When the (001) surface of rock-salt cadmium monoxide (film thickness 7.2 Å) is calculated with DFT (PBE), the mean distance to the nearest neighbour is 2.383 Å, the distance between the film's outermost nuclei is 4.777 Å and the shortest distance between two atoms is 2.378 Å.